Simulation summary

Within DFT-r2SCAN, tetragonal Be2OsFe2Si3 (P4/mmm) (remark: the magnetic order is undecided) is found to have a magnetization M of 0.0 μB/atom.